First-principles data

| compound | symmetry | functional | remark | enthalpy of mixing ΔH_mix from the P3m1 end members PbGe2Se2Te and HgGe2Se2Te [meV atom⁻¹] |
|---|---|---|---|---|
| PbHgGe4Se4Te2 | Cm, #8 | OFR2 | doubtful: it includes the strain energy of another functional's geometry | 6.714 |